Calculated properties

Task: estimate the r2SCAN+rVV10 result for monoclinic WSeS (space group C2/m).
Answer: E_form -0.76 eV per atom

Task: estimate the r2SCAN result for cubic ScCu4Cd (space group F-43m).
Answer: E_form -0.24 eV per atom

Q: What does r2SCAN+rVV10 give for rhombohedral Cd3SnSF6 (space group R3m)?
A: The E_form is -2.13 eV per atom.

Q: What does r2SCAN+U give for CuTaO3 (space group R-3c)?
A: The E_form is -2.36 eV per atom.